{"compound": "CaAuP", "space_group": "Amm2", "method": "TM", "density of states within about 0.4 eV of the Fermi level [states/eV per atom]": 0.243}
{"compound": "CaZrSb2", "space_group": "Cm", "method": "SG4", "density of states within about 0.4 eV of the Fermi level [states/eV per atom]": 0.361}
{"compound": "Y₂ScPt₆Pd₃", "space_group": "C2/m, monoclinic", "system": "-0.75% (010) biaxial strain", "method": "LDA", "density of states within about 0.4 eV of the Fermi level [states/eV per atom]": 0.692}
{"compound": "CoGa₂", "space_group": "P4/mmm, tetragonal", "method": "LAK", "density of states within about 0.4 eV of the Fermi level [states/eV per atom]": 0.465}
{"compound": "Ta₈AlGaGe₂", "space_group": "P422, tetragonal", "method": "AM05", "density of states within about 0.4 eV of the Fermi level [states/eV per atom]": 0.600}
{"compound": "Hf2SnSTe4Se", "space_group": "P1", "method": "r2SCAN+D3(BJ)", "remark": "doubtful: it relaxed to a cell whose proportions differ from the given one's by over 8%", "density of states within about 0.4 eV of the Fermi level [states/eV per atom]": 0.322, "shear modulus (Hill average) [GPa]": 13.31, "Young's modulus (Hill average) [GPa]": 33.43, "highest zone-centre vibration of the computed cell [cm⁻¹]": 293.4, "energy of mixing from Hf2SnSSe5 and Hf2SnSTe5 in the Cm structure [meV/atom]": 10.21, "Poisson's ratio (Hill average)": 0.256}
{"compound": "ScRu₆P₄", "space_group": "P6̄m2, hexagonal", "method": "HSE06", "density of states within about 0.4 eV of the Fermi level [states/eV per atom]": 0.304}
{"compound": "WMo₂Mn", "space_group": "Imm2, orthorhombic", "method": "optPBE-vdW", "density of states within about 0.4 eV of the Fermi level [states/eV per atom]": 1.148}
{"compound": "Sc₂BiO₂", "space_group": "I4/mmm, tetragonal", "method": "r2SCAN", "density of states within about 0.4 eV of the Fermi level [states/eV per atom]": 0.118}
{"compound": "Ti₆Nb₃Ni₂Pd", "space_group": "Cmmm, orthorhombic", "method": "r2SCAN", "density of states within about 0.4 eV of the Fermi level [states/eV per atom]": 1.044, "highest zone-centre vibration of the computed cell [cm⁻¹]": 268.1, "energy of mixing from Ti2NbPd and Ti2NbNi in the P4/mmm structure [meV/atom]": 10.12}
{"compound": "Ge7Sb", "space_group": "R3m", "method": "HSE06", "remark": "doubtful", "density of states within about 0.4 eV of the Fermi level [states/eV per atom]": 0.301}
{"compound": "Y₆BiO₁₂", "space_group": "R3̄, rhombohedral", "system": "-4.5% (112̄0) biaxial strain", "method": "HSE06", "density of states within about 0.4 eV of the Fermi level [states/eV per atom]": 0.186, "energy relative to the unstrained cell [meV/atom]": 41.30, "mean in-plane stress, positive in tension [GPa]": -11.87}
{"compound": "CV₂", "space_group": "P3̄m1, trigonal", "method": "HSE06", "density of states within about 0.4 eV of the Fermi level [states/eV per atom]": 0.347}
{"compound": "Ru10SiGe", "space_group": "C2/m", "method": "HSE06", "density of states within about 0.4 eV of the Fermi level [states/eV per atom]": 0.742, "highest zone-centre vibration of the computed cell [cm⁻¹]": 267.7}
{"compound": "In3N2P", "space_group": "P3m1", "system": "+2% uniaxial strain along [11-20]", "method": "r2SCAN", "density of states within about 0.4 eV of the Fermi level [states/eV per atom]": 0.063, "energy relative to the unstrained cell [meV/atom]": 2.472, "uniaxial stress, positive in tension [GPa]": 2.187}
{"compound": "titanium disulfide", "space_group": "Pa3̄, cubic", "method": "TM", "density of states within about 0.4 eV of the Fermi level [states/eV per atom]": 0.624}
{"compound": "PdPtAu₂Cu₂In₂", "space_group": "C222, orthorhombic", "method": "PBEsol", "density of states within about 0.4 eV of the Fermi level [states/eV per atom]": 0.327, "shear modulus (Hill average) [GPa]": 34.93, "Young's modulus (Hill average) [GPa]": 97.79, "highest zone-centre vibration of the computed cell [cm⁻¹]": 195.2, "energy of mixing from PtAuCuIn and PdAuCuIn in the I-4m2 structure [meV/atom]": 0.443, "Poisson's ratio (Hill average)": 0.400}
{"compound": "Ta₁₀MoW", "space_group": "C2/m, monoclinic", "method": "TM", "density of states within about 0.4 eV of the Fermi level [states/eV per atom]": 1.132}
{"compound": "Ta₂NbIrNi₂", "space_group": "I4mm, tetragonal", "method": "optB88-vdW", "density of states within about 0.4 eV of the Fermi level [states/eV per atom]": 0.919}
{"compound": "HfZrTi2Ge2Si6", "space_group": "C2", "method": "r2SCAN", "density of states within about 0.4 eV of the Fermi level [states/eV per atom]": 0.328, "highest zone-centre vibration of the computed cell [cm⁻¹]": 386.6, "energy of mixing from HfTiGeSi3 and ZrTiGeSi3 in the C2 structure [meV/atom]": 0.150}
{"compound": "Cr4Ir3Rh", "space_group": "I4/mmm", "method": "LDA", "density of states within about 0.4 eV of the Fermi level [states/eV per atom]": 1.072}
{"compound": "Sr2Au", "space_group": "P-3m1", "method": "MS0", "density of states within about 0.4 eV of the Fermi level [states/eV per atom]": 0.699}
{"compound": "Lu₃Pd₆Ag₂Au", "space_group": "C2/m, monoclinic", "method": "HSE12s", "density of states within about 0.4 eV of the Fermi level [states/eV per atom]": 0.277, "energy of mixing from LuPd2Ag and LuPd2Au in the P4/mmm structure [meV/atom]": 0.378}
{"compound": "Ti₂NbCoIr₂Al₆", "space_group": "Amm2, orthorhombic", "method": "PBEsol", "density of states within about 0.4 eV of the Fermi level [states/eV per atom]": 0.508, "shear modulus (Hill average) [GPa]": 92.86, "Young's modulus (Hill average) [GPa]": 234.5, "highest zone-centre vibration of the computed cell [cm⁻¹]": 383.8, "energy of mixing from Ti3CoIr2Al6 and Nb3CoIr2Al6 in the Cmmm structure [meV/atom]": -11.24, "Poisson's ratio (Hill average)": 0.262}